PBEsol run on Ru₃Al in #71, (010)-oriented surface, slab thickness = 8.6 Å finished: electronic DOS in a window of about ±0.2 eV centered on the Fermi energy = 1.085 states/eV per atom
PBE run on Ag₂Tl₂AsCl in #31, (100)-oriented surface, slab thickness = 4.6 Å finished: ionization potential (IP) = 4.56 eV
LAK run on Sn2Ge2SeS7, sheet (remark: doubtful) finished: ionization potential (IP) = 6.85 eV
PBEsol run on rock-salt rubidium chloride in #225, (001)-oriented surface, slab thickness = 6.5 Å finished: mean distance to the closest neighbouring atom = 3.222 Å, film thickness (nucleus to nucleus) = 3.238 Å, closest atom–atom distance = 3.222 Å
r2SCAN run on Sc₃AlN₄ in #65, Ge at the N position (Ge_N) (next to 1 Al and 5 Sc), on 1 of 16 sublattice sites finished: a-axis length = 6.322 Å, lattice parameter b = 8.978 Å, cell length c = 3.178 Å, average distance from the impurity site to the 6 nearest atoms = 2.424 Å, relative variation of the volume per atom = 5.190 %
r2SCAN run on Ga4SbAs3 in P-43m (remark: doubtful: it includes the strain energy of another functional's geometry) finished: ΔH_mix relative to GaSb (F4̄3m) and GaAs (F4̄3m) = 29.66 meV atom⁻¹
RPBE run on MgZnAl₄O₈ in #216 finished: calculated energy band gap = 4.31 eV
PBEsol run on Sc₃In₂N₅ in #71, (010)-oriented surface, slab thickness = 6.8 Å finished: E_vac − E_CBM = 2.83 eV
PBEsol run on Cd₅S₄Se in #44 finished: formation energy per atom = -0.60 eV per atom
PBEsol run on HfNiSi₂ in #31, (100)-oriented surface, slab thickness = 7.7 Å finished: electronic DOS in a window of about ±0.2 eV centered on the Fermi energy = 0.380 states/eV per atom
SevenNet-0+D3(BJ) (machine-learned potential) run on NbPO5 in P4/nmm, (100) surface, 9.7 Å film finished: surface energy = 1.30 J/m2
PBE run on GeSi₅N₈ in #6, neutral N interstitial (Nᵢ), 28-atom simulation cell (remark: doubtful) finished: largest local spin magnetic moment μ_spin = 0.293 Bohr magnetons
LDA run on In2Ga2AlAs5 in Cm finished: calculated minimum direct energy gap = 0.316 eV
PBEsol run on In₃AlO₆ in #146, neutral vacancy on the In sublattice (V_In) (site 2 of 3), 40-atom simulation cell finished: avg. 1NN radial relaxation around the defect (+ outward, − inward) = 0.169 Å, displacement d_max of the most displaced host atom = 0.353 Å
MACE-MPA-0 (machine-learned potential) run on TiGe₃O₈ in #71 (remark: doubtful: the cell and its end members may not have kept one structure) finished: ΔH_mix relative to GeO₂ (P42/mnm) and TiO₂ (P42/mnm) = 15.43 meV atom⁻¹
PBEsol run on Ge₂SiN₄ in #122, neutral vacancy on the Ge sublattice (V_Ge), 28-atom host supercell, chemical potentials taken from the elemental phases finished: defect formation energy = 8.46 eV
HSE06@PBE run on h-MgO in P63/mmc, (10-10) surface, 18.1 Å film finished: ionization potential (IP) = 6.53 eV [observed: MgO (Fm-3m): ionisation energy 9.1 eV (UPS)]
EAM (force field) run on AgPt₃Au₂ in #5 finished: atomic volume = 15.6 Å³/atom
r2SCAN run on Hf₂TiC₃ in #65, (010)-oriented surface, slab thickness = 20.3 Å finished: work function Φ = 4.29 eV
rev-vdW-DF2 run on Hf₂S₂SeTe in #6 finished: electronic DOS in a window of about ±0.4 eV centered on the Fermi energy = 0.165 states/eV per atom
PBE run on CsKS3 in Cmc21 finished: calculated energy band gap = 1.38 eV
r2SCAN+D3(BJ) run on 4H-PbI2 in P63mc, sheet, 3 layers finished: E_vac − E_CBM = 3.73 eV
PBE run on Hf₃CN₂ in #139, (110)-oriented surface, slab thickness = 11.4 Å finished: work function Φ = 2.57 eV
PBE run on CSi3 in R3m, (11-20) surface, 6.6 Å film finished: electronic DOS in a window of about ±0.2 eV centered on the Fermi energy = 0.322 states/eV per atom